First-principles data

[r²SCAN+rVV10] Y2TeS [R3m]: density = 5.67 g/cm³, energy above competing phases = 15 meV/atom, cohesive energy = 5.53 eV/atom, states at Fermi level = 0.09 per eV per atom